We ran DFT-r2SCAN on Nb2V3Ru [No. 65] and found that its average DOS within approximately ±0.4 eV of the Fermi level is 0.942 states/eV per atom and its mixing energy relative to Nb5Ru and V5Ru in the Cmmm structure is 57.21 meV/atom. When Ga substituting for Ge in SrCd2Ge2 [I4/mmm] (1 in 10) is calculated with DFT (LDA), the average DOS within approximately ±0.4 eV of the Fermi level is 0.321 states/eV per atom.